Within DFT (r2SCAN), an O atom (bonded to 2 Ga and 1 Zn; 3.27 Å from the defect) at an O vacancy (charge +2; the missing O was bonded to 1 In and 2 Ga; nearest metals In at 2.1 Å, Ga at 2.6 Å, Ga at 2.6 Å, In at 3.3 Å and Zn at 3.4 Å) in low-density amorphous InGaZnO$_4$ (5.53 g/cm³) (remark: not checked against measurements; a learned potential made the glass; without the cell's charged background, about 0.2 eV higher per unit of positive charge; with the core hole its sign may differ) is found to have an initial-state O 1s binding energy relative to the average for oxygen in the defect-free film of 0.13 eV and an O 1s binding energy shift in the initial-state approximation, relative to the same atom without the defect of -0.02 eV. Within ωB97X-D3(BJ), gaseous GaMe(NCO)⁺ (singlet, cation of: (isocyanato)(methyl)gallium) is found to have a ZPE of 1.359 eV and a maximum harmonic vibrational wavenumber of 3186 cm^-1. the gas-phase dissociative ionization e⁻ + Ti(vinyl)Cl3 → TiCl3 + C2H3⁺ + 2 e⁻ was studied in ωB97M-V//ωB97X-D3(BJ) (remark: not checked against measurements; unsure, as CCSD(T) disagrees), where its 0 K thermochemical threshold energy equals 10.85 eV. the Σ3 (55-1)/(117)[1-10] asymmetric tilt grain boundary in rock-salt HfN was studied in LAK + Landauer transport (remark: the same calculation in r2SCAN missed its lab check on pure metals' clean boundaries), where its area-specific resistance equals 1.96 fΩ m², its average electron reflection coefficient, incident from the (55-1) grain equals 69.5 %, its average electron reflection coefficient, incident from the (117) grain equals 67.6 % and its Landauer–Büttiker conductance per unit area equals 0.3500 ×10¹⁵ S/m². The ligand transfer F* + Hacac → acac* + HF, which hands acac to a top Si atom (originally bonded to 3 O and 1 F) on crystalline SiO$_2$ in the α-cristobalite form, (101) face, with 4.9 F atoms/nm² (surface area of 1.63 nm² per cell) was studied in r²SCAN+rVV10 (remark: this method missed its lab check on barriers), where its forward activation barrier starting from the adsorbed reactant equals 1.23 eV, its transition state energy with respect to the separated reactants equals 0.67 eV and its reverse barrier from the adsorbed products equals 0.34 eV. Within HSE06//r²SCAN+rVV10, the reaction HF(g) → HF(surface, split or whole) on initially clean bixbyite In$_2$O$_3$(111) after adsorption of 6.8 HF/nm² (surface area of 1.78 nm² per cell) (remark: not checked against measurements; a rebuilt layer, which a real surface needn't reach) is found to have a ΔE$_r$ averaged over coverage from 0 to this value of -1.26 eV and a mean energy of reaction for raising the coverage from 5.1 per nm² to this value of -1.17 eV. the aqueous equilibrium [Zn(H2O)6]²⁺ + C3H2O4²⁻ ⇌ [Zn(C3H2O4)(H2O)4] + 2 H2O (ligand, in any protonation state: malonate) was studied in DLPNO-CCSD(T)/CBS//B3LYP-D4 plus ωB97M-V/SMD solvation with no outer waters (remark: the same calculation in ωB97M-V/SMD missed its lab check; the method's mean absolute error on like measurements is 9.5 log units), where its log K for binding at 25 °C equals 14.5. Within transition-state theory on rev-vdW-DF2//r²SCAN+rVV10, the reaction nPrCOOH → C4H7O2* + H* (by O-H scission, with the H going to the surface's N; nPrCOOH = butanoic acid) on clean (100) surface of TiN (at a gas pressure of 10 Pa, in a 1.16 nm² simulation cell) (remark: this method missed its lab check on sticking probabilities; the saddle may be that of another motion) is found to have a log10(k_−1/s⁻¹) for the reverse step at 250 °C of 8.9 and a log10 of the forward rate per site in s⁻¹ at 250 °C, ignoring the reverse reaction of 4.4. a regular O atom near the interface of amorphous HfO2 on amorphous In2O3 (2.4 Å into the amorphous In2O3 from interface 1, total charge +1, reaction: O-H → H on another O, sought towards the channel's middle) was studied in HISS (remark: one path at one site in one model; not checked against measurements), where its activation barrier in the forward direction equals 0.42 eV, its back-reaction barrier, E$_b$,rev equals 1.73 eV and its ΔE = E$_{final}$ − E$_{initial}$ equals -1.31 eV. Within DFT (PBEsol), the step along [3-31] on the (110) surface of MoSi2 (C11b structure, unreconstructed, one layer high, from the vicinal (2 1 -3) surface with terraces 3.4 Å wide, for the Mo atom with 6 neighbours within 3.13 Å) is found to have an atomic shift from the bulk-truncated position perpendicular to the vicinal plane (positive toward the vacuum) of -0.12 Å, a mean bond-length relaxation (d − d$_{bulk}$)/d$_{bulk}$ of -3.2 % and an occupied d-band center relative to the Fermi level of -2.19 eV. a slab model of the tetragonal Hf$_{0.5}$Zr$_{0.5}$O$_2$ (101) surface (P42/nmc, free-standing, 5 cation layers) (indexing cell: 3.6 × 3.6 × 5.2 Å, cation order: alternating Hf/Zr planes, H$_2$O coverage: 1 per 45 Å² cell on each face) was studied in one-shot HSE06 on r²SCAN+rVV10 orbitals and geometries (remark: not checked against measurements), where its E − E$_{ref}$ (ref.: bulk monoclinic P21/c with isolated H$_2$O at 0 K) equals 296.5 meV per cation and its ΔE$_{bulk}$ of the parent phase relative to the m-phase (P21/c) equals 125.9 meV per cation. Within ωB97M-V//ωB97X-D3(BJ), gaseous CCl2I (name: dichloroiodomethyl radical) is found to have an adiabatic ionisation energy of 7.78 eV. the gas-phase reaction cyclo[C(CH2CH3)CH2CH2CH2CH2CH] → cyclo[C(CH2CH3)CH2CH2CH2CHCH] + H was studied in rev-vdW-DF2//PBE0-D3(BJ) (remark: not checked against measurements), where its enthalpy change for the reaction at 298 K equals 335.8 kJ mol⁻¹. Within transition-state theory on optB88-vdW//r²SCAN+rVV10, the reaction CH3S* → CH3* + S* at a full inhibitor layer of methanethiol (bound by MeSH → CH3S* + ½ H2; 8.1 per nm²) on bare W(110) (1.48 nm² cell) (remark: r2SCAN+rVV10 missed its lab check on layers' densities and losses; a higher saddle may lie on the way; other bonds change too) is found to have an Arrhenius parameter E$_a$ for the forward rate constant at 250 °C of 0.88 eV, a base-10 logarithm of the forward rate constant in s⁻¹ at 250 °C of 4.6 and a log10 of the forward rate per site in s⁻¹ at 250 °C, ignoring the reverse reaction of 4.6. Within r²SCAN+rVV10 + harmonic transition-state theory on rescaled rev-vdW-DF2 geometries and vibrations, inward transport of carbon atoms at the (110)-oriented niobium surface (from the most stable adsorbed state of C to its most stable absorbed state at depth ≤ 2.15 Å, at 1.6 atoms/nm²) is found to have a log₁₀(k/s⁻¹) at 200 °C of 1.1, a log₁₀(k/s⁻¹) at 300 °C of 3.2 and a log₁₀(k/s⁻¹) at 400 °C of 4.7. the reaction TiBr4* + SiCl3* → TiBr3* + SiBrCl3* on Si/Ti-terminated C54-TiSi2(131) (axes a < b < c) was studied in harmonic transition-state theory on RPBE//rev-vdW-DF2 (remark: close to its periodic image, so may depend on the cell's size; further bonds break past the saddle), where its lg(k$_f$/s⁻¹) at 200 °C, site-normalised, unit coverages equals -2.2, its lg(k$_f$/s⁻¹) at 300 °C, site-normalised, unit coverages equals 0.4, its lg(k$_f$/s⁻¹) at 400 °C, site-normalised, unit coverages equals 2.1 and its log₁₀(k_−1/s⁻¹), reverse step, per site with θ = 1 for each reacting adsorbate, T = 300 °C equals 8.3.